{"compound": "interstitial O near the interface of Al2O3 on cation-terminated In0.5Ga0.5As(001)", "system": "0.7 Å into the In0.5Ga0.5As from interface 2, the lower cation-terminated (001) face of In0.5Ga0.5As against Al2O3, bonded to 1 Al + 1 Ga + 1 In at charge 0, bonded to 1 Al + 1 Ga at charge -2, Fermi level at the VBM of In0.5Ga0.5As, against O2 molecules", "method": "HSE06 hybrid DFT", "remark": "one site in one model; the defect moves or rebonds away from this site; not checked against measurements", "formation energy of the 0 charge state [eV]": -1.25, "formation energy of the -1 charge state [eV]": 0.00}
{"compound": "NiSi2", "space_group": "Fm-3m", "system": "vacancy-mediated migration of indium, on the Si sublattice, in a pair with one Si vacancy", "method": "PBEsol on r2SCAN geometries", "remark": "not checked against measurements", "vacancy–solute binding energy, positive for attraction [eV]": 0.17}
{"compound": "amorphous oxide with a metal composition of In:Ga:Zn = 2:1:3", "system": "Ga atom (bonded to 5 O; 3.29 Å from the defect) at two interstitial H from a split H2 (charge 0; as one H on metal and a hydroxyl; the metals nearest to either H are Zn at 1.7 Å, Zn at 1.8 Å, Zn at 2.2 Å, In at 2.6 Å and In at 2.8 Å)", "method": "LAK on r2SCAN geometries", "remark": "such values missed their lab check; a learned potential made the glass", "⁷¹Ga C_Q [MHz]": -9.9}
{"compound": "3C-SiC", "space_group": "F-43m", "system": "Rh on Si's site, net spin 0 μB at charge +1 and 1 μB at charge 0", "method": "HSE06 + one-dimensional multiphonon theory", "remark": "from an extrapolated curve; such values missed their lab check badly, and real capture can be far faster", "electron trapping cross-section at 300 K, direct multiphonon mechanism, trap charge +1 before capture [cm²]": 7.2e-14, "electron trapping cross-section at 150 K, direct multiphonon mechanism, trap charge +1 before capture [cm²]": 1.3e-13, "electron trapping cross-section at 450 K, direct multiphonon mechanism, trap charge +1 before capture [cm²]": 5.4e-14, "electron trapping coefficient at 300 K via direct multiphonon emission, trap charge state +1 prior to capture [cm³/s]": 1.5e-06, "activation energy of the electron capture cross-section near 300 K, charge state +1 [eV]": -0.02}
{"compound": "Si(100)-(2×1), with one Cl on each dimer atom", "system": "etch step (*Si)2(*SiCl)SiCl + HCl(g) → (*Si)2SiCl2 + *SiHCl (HCl breaking the Si-Si dimer bond; doped with As; As in place of a subsurface Si, two bonds from the site), 1.18 nm² cell", "method": "r2SCAN+rVV10", "remark": "a state is metallic, and so sensitive to the k-mesh; for very heavy doping, and the dopant's effect is uncertain by about 0.1 eV", "ΔZPE_rxn (separated reactants → product) [eV]": 0.07}
{"compound": "amorphous gallium-zinc oxide (1:2 Ga:Zn)", "system": "O atom (neighbours Ga at 1.87 Å (which has 4 O), Zn at 1.97 Å (4 O), Zn at 2.03 Å (4 O), Zn at 2.43 Å (5 O); 2.29 Å from the defect) at an O vacancy (charge +2; the missing O was bonded to 1 Ga and 2 Zn; nearest metals Zn at 2.0 Å, Ga at 2.0 Å, Zn at 2.2 Å, Ga at 3.2 Å and Zn at 3.2 Å)", "method": "LAK with a full core hole on r2SCAN geometries", "remark": "such values missed their lab check; a learned potential made the glass; includes a lasting rearrangement of the glass", "E_onset(with defect) − E_onset(without defect) for the same atom's O K-edge absorption [eV]": 0.13, "O K-edge NEXAFS centroid shift referenced to the same atom without the defect [eV]": -0.76}
{"compound": "β-Ga2O3", "space_group": "C2/m", "system": "fluorine–indium complex (F_O–In_Ga), charge +1, on the Ga site with 6 O at 1.94 to 2.07 Å and the O site with 3 Ga at 1.84 to 1.94 Å, atom: Ga with 3 O at 1.80 to 1.81 Å and 1 F at 1.93 Å, 1.9 Å from the defect", "method": "PBEsol ΔSCF on r2SCAN geometries", "remark": "such values missed their lab check, which had only other elements", "Ga 2p core-level shift relative to the same site in the perfect crystal [eV]": 0.98, "Ga 2p BE shift referenced to the mean over Ga sites in the pristine host [eV]": 1.05}
{"compound": "gas-phase ion-pair formation e⁻ + AlCl2(StBu) → AlCl2⁻ + StBu⁺ (rearranged) + e⁻", "method": "CCSD(T)//ωB97X-D3(BJ)", "remark": "not checked against measurements", "thermochemical onset at 0 K [eV]": 7.99}
{"compound": "the reaction SiH3Cl* → SiH2Cl* + H* on Ni/Si-terminated NiSi(111) precovered with 6.9 Cl per nm²", "system": "1.16 nm² cell", "method": "optB88-vdW//rev-vdW-DF2", "remark": "the same calculation in rev-vdW-DF2 missed its lab check on clean surfaces' barriers", "energy barrier for the surface reaction from the adsorbed initial state [eV]": 0.74}
{"compound": "Rh(acac)(cod) adsorbed on Rh(211) precovered with 7.3 CO per nm²", "system": "1.78 nm² cell, acac: acetylacetonate, cod: 1,5-cyclooctadiene", "method": "RPBE//rev-vdW-DF2", "remark": "the same calculation in rev-vdW-DF2 missed its lab check on clean surfaces", "chemisorption or physisorption energy (negative if bound) [eV]": 2.09, "change in adsorption energy relative to the clean surface (positive = weaker binding) [eV]": 2.24}
{"compound": "magnesium in place of an palladium atom in amorphous Pd80Si20", "system": "site average", "method": "RPBE on r2SCAN geometries", "remark": "not checked against measurements; a learned potential made the glass; some hops differ from the host atom's; only 2 sites gave a value; sites were chosen for an easy hop of the host's atom", "binding energy with an adjacent palladium vacancy, positive when binding is favorable [eV]": 0.07}
{"compound": "Sb atom inserted into amorphous Ru70Ta30", "system": "initially placed in the largest voids and relaxed, averaged over sites", "method": "r2SCAN meta-GGA", "remark": "not checked against measurements; a learned potential made the glass", "solution energy with bulk antimony as the reference state [eV]": 0.40}